DFT results

1. the gas-phase dissociative ionization e⁻ + InMe(NEtMe) → In(NEtMe)⁺ + CH3 + 2 e⁻: ωB97M-V//ωB97X-D3(BJ) (remark: not checked against measurements) thermodynamic threshold (T = 0 K) 7.63 eV
2. HNMe2 adsorbed on TiN(111), with a full layer of O in the places of the next N, coverage 1.08 per nm², intact: r2SCAN+rVV10 (remark: an idealized termination; a bond of the surface opens) shortest N-Ti bond length between adsorbate and surface 2.18 Å, largest Δd(C-N) on adsorption 0.024 Å, largest Δd(C-H) on adsorption -0.010 Å
3. the reaction Ni(PF3)4* → Ni(PF3)3* + PF3* on Si-terminated NiSi2(111): r2SCAN+rVV10//rev-vdW-DF2 (remark: the same calculation in rev-vdW-DF2 missed its lab check; only an estimate, as no saddle converged) intrinsic activation energy of the surface step, from the adsorbed reactant 1.50 eV, energy of the activated complex relative to the reactant in the gas phase 0.92 eV
4. gaseous Sc(OMe)2⁻, singlet, anion of: dimethoxoscandium: ωB97X-D3(BJ) scandium–oxygen distance (centre to ligand) 1.889 Å, angle between two Sc–O bonds 129 degrees
5. Ru(0001)/a-SiO₂/Ru(0001) stack with 1.1 additional O atoms per nm², interface-2: HSE06 (remark: one small model of the interface; run without spin; this method failed its lab check) electron injection barrier from the gate Fermi level into the oxide conduction band 3.33 eV
6. bare Mo(110), reacted HfCp2Me2 (split into C11H13Hf (on Mo) and CH3 (on Mo)), coverage 0.89 per nm²: r2SCAN on r2SCAN+rVV10 geometries (remark: other products may be lower) electron work function (EWF) with adsorbate 3.13 eV
7. the gas-phase ligand exchange BCl3 + Al(C2H5)3 → BCl2CH2CH3 + Al(C2H5)2Cl: ωB97M-V//ωB97X-D3(BJ) (remark: not checked against measurements) heat of reaction ΔH at 298 K -126.7 kJ mol⁻¹, free enthalpy of reaction ΔrG at 100 °C and 1 bar -131.4 kJ mol⁻¹, free enthalpy of reaction ΔrG at 200 °C and 1 bar -132.8 kJ mol⁻¹, free enthalpy of reaction ΔrG at 300 °C and 1 bar -134.2 kJ mol⁻¹, free enthalpy of reaction ΔrG at 400 °C and 1 bar -135.5 kJ mol⁻¹
8. Hf₀.₅Zr₀.₅O₂, tetragonal, S.G. P42/nmc, cation sites 12.5% Y and 6.25% W, zero stress, one Hf₁₃Zr₁₃Y₄W₂O₆₄ special quasirandom structure (SQS): r2SCAN+rVV10 (remark: the tetragonal cell is distorted, and is tetragonal only on average) average Born effective charge of Y 3.99 e, average Born effective charge of Hf 5.31 e, average Born effective charge of Zr 5.39 e, average Born effective charge of W 6.87 e, average Born effective charge of O -2.64 e
9. hydroxylated (1̄11) surface of monoclinic ZrO₂, with 4.5 bridging OH groups per nm², reaction O-H* + Ru(tmm)(CO)3 → O-Ru(CO)3(tmm·H)* (Ru(tmm)(CO)3 = tricarbonyl(trimethylenemethane)ruthenium) at a full inhibitor layer of butanal (bound by butanal + H* → C4H9O*; 3.0 per nm²), 1.33 nm² periodic slab model: ωB97M-V//r2SCAN+rVV10 (remark: not checked against measurements) adsorbed-product state energy with respect to the isolated reactants 0.76 eV
10. BPSG dielectric containing three boron and two phosphorus atoms per 14 silicon atoms (represented by Si₂₈B₆P₄O₇₅), reaction P-O + HF → P-F + H-O of one molecule with one P-O bond, for one 1.56 Å bond taken as typical, with O (linking 1 P and 1 Si at 134°) displaced from the attacked P (4-fold coordinated by O): PBE0-D3(BJ) on r2SCAN+rVV10 geometries (remark: barely checked against measurements; the glass is a bond-switching model; probably about 0.2 eV too low, to judge by coupled cluster on molecules; the highest of 2 saddles; the H passes by way of another atom; a higher saddle may lie on the way) TS energy (relative to the isolated molecule and bare glass) 1.00 eV, barrier to reaction from the molecule's energetically most favourable state beside the bond 1.50 eV
11. breaking of the Si-O bond in a cluster model of SiO₂, Si(OH)₃-OSiH₃, on reaction with OH⁻ in the aqueous phase, 1 further explicit water, etchant at 1 mol/L, associative path: r2SCAN-D4/SMD//B3LYP-D4 (remark: this method missed its lab check; the change with temperature is unreliable; with so few waters the separated reactants lie too high, so the etchant seems too reactive) decadic logarithm of the Eyring–Polanyi rate per bond in s⁻¹ at 80 °C with etchant at 1 mol dm⁻³ 5.4
12. the reaction SiHF3* → SiHF2* + F* on Ni/Si-terminated NiSi(010) (axes b < a < c): r2SCAN+rVV10//rev-vdW-DF2 (remark: not checked against measurements) energy of reaction with all species adsorbed separately -0.69 eV
13. monoclinic HfO2 (P21/c), interstitial H next to interstitial H, charge 0, C1 symmetry, local vibrational mode: the 2nd highest of 4, a rattling of H2 mixed with its rotation, which is far from harmonic: HSE06 at r2SCAN's lattice mode frequency (harmonic) 1268 cm^-1
14. amorphous In-Ga-Zn-O (In:Ga:Zn = 3:2:1), In atom (bonded to 5 O; 3.95 Å from the defect) at interstitial H (charge -1; as a hydroxyl; nearest metals Zn at 2.6 Å, Ga at 2.6 Å, In at 2.8 Å, Ga at 2.9 Å and Zn at 3.3 Å): LAK on r2SCAN geometries (remark: such values missed their lab check, which had only other elements; a learned potential made the glass; metals trap two of the electrons, and in HSE06 such forms are almost never as stable as charge +1; includes a lasting rearrangement of the glass) QCC C_Q for In-115 214 MHz
15. amorphous In-Ga-Zn-O (In:Ga:Zn = 3:1:2), O atom (bonded to 1 In, 1 Ga and 1 Zn; 2.88 Å from the defect) at an O vacancy (charge +2; the missing O was bonded to 1 In, 1 Ga and 2 Zn; nearest metals Zn at 2.3 Å, In at 2.7 Å, Zn at 2.7 Å, Ga at 2.9 Å and Ga at 3.3 Å): r2SCAN (remark: not checked against measurements; a learned potential made the glass; without the cell's charged background, about 0.2 eV higher per unit of positive charge; with the core hole its sign may differ) initial-state O 1s core-level shift (CLS) from the mean O binding energy in the defect-free film 0.40 eV, initial-state contribution to the O 1s binding energy shift, referenced to the same atom with no defect present 0.25 eV
16. amorphous Al₂O₃ surface with an OH density of 7.2 nm⁻², reaction O-H* + MoCl5 → O-MoCl4* + HCl at a full inhibitor layer of methanethiol (bound by MeSH + OH* → CH3S* + H2O; 4.5 per nm²), 1.11 nm² periodic slab model: r2SCAN+rVV10 (remark: not checked against measurements; one patch of a glass that a learned potential made; the slab has a lower form) transition-state energy relative to the separated reactants 0.61 eV, barrier height measured from the adsorbed state 2.14 eV, change in transition-state energy on inhibition, inhibited minus uninhibited, most favourable site on each surface 1.92 eV, adsorbed-product state energy with respect to the isolated reactants -0.78 eV, energy of the separated products relative to the separated reactants -0.42 eV